First-principles data

At the PBE+U level, EuCo$_{3}$Al$_{2}$ (space group No. 191) shows a length of lattice vector a of 9.137 Å and a c lattice constant of 3.879 Å.